We ran r2SCAN on Ag2SeO3 [P21/c] and found that its electron density of states mass is 0.96 m_e, its effective density of conduction states at 300 K is 2.4e+19 per cm³, its distance to the next conduction band is 0.58 eV, its hole mass is 3.9 m_e, its hole density of states mass is 9.0 m_e and its effective density of valence states at 300 K is 6.7e+20 per cm³.
We ran r2SCAN on AcO(OH) [P21] and found that its electron density of states mass is 0.40 m_e, its effective density of conduction states at 300 K is 6.4e+18 per cm³, its distance to the next conduction band is 1.31 eV, its hole mass is 2.5 m_e, its hole density of states mass is 8.0 m_e and its effective density of valence states at 300 K is 5.7e+20 per cm³.
We ran r2SCAN on SrLaCuSbO6 [Pc] and found that its electron density of states mass is 17 m_e, its effective density of conduction states at 300 K is 1.7e+21 per cm³, its distance to the next conduction band of its spin is 0.00 eV, its hole mass is 2.1 m_e, its hole density of states mass is 2.1 m_e and its effective density of valence states at 300 K is 7.8e+19 per cm³.
When As2SeS2 [R-3m] is calculated with r2SCAN+rVV10, the electron density of states mass is 0.69 m_e, the effective density of conduction states at 300 K is 1.4e+19 per cm³, the distance to the next conduction band is 0.19 eV, the hole mass is 0.56 m_e, the hole density of states mass is 2.4 m_e and the effective density of valence states at 300 K is 9.5e+19 per cm³.